Simulation summary

1. La2O5Sn (1 0 0) in Pbam, 9.8-Å-thick slab: PBEsol+D3 ionisation energy 5.7 eV
2. Pb3Se4Sn (1 0 0) in I4/mmm, 12.1-Å-thick slab: HISS ionisation energy 4.6 eV
3. Al3Pd5 in Pbam, palladium-site tin (Sn_Pd) (next to 6 Al and 7 Pd), 1 out of 20: r2SCAN+SOC energy of substitution 2.2 eV
4. CaMgSb2 (1 0 0) in Pmmn, 8.7-Å-thick slab: r2SCAN+D3(BJ) calculated smallest direct gap 0.315 eV
5. Mo2ReS4Se2 in Cm, sheet, 2 layers: optB88-vdW work function φ 4.3 eV
6. Ca2Pd9Bi in P4/mmm: r²SCAN a 4.092 angstrom, c-axis length 12.28 angstrom
7. KTaO3 in Pm-3m, Ca substituting for K, 1 in 8: HSE calculated maximum gap around the Fermi energy 3.597 eV, calculated HOMO-LUMO energy gap ΔE_HL 0.000 eV [expt.: KTaO3 (Pm-3m): band gap 3.6 eV (n-type)]
8. CaP4TiY2 in P2/m: r²SCAN density of states within about 0.4 eV of the Fermi energy 0.179 states/eV per atom